Calculated properties

ωB97X-D3(BJ) predicts that gaseous [(AlBr3)2]⁺ (doublet, cation of: aluminium tribromide dimer) has a Hirshfeld charge q(Al) per atom of 0.37 e, a lowest Hirshfeld (stockholder) charge at any one bromine centre of -0.07 e, a highest net charge on an individual bromine atom from Hirshfeld population analysis of 0.12 e, an integrated spin density on each Al atom (Hirshfeld partitioning) of 0.01, a lowest Hirshfeld spin population among the bromine atoms of 0.00 and a max. Hirshfeld spin on any one Br atom of 0.48.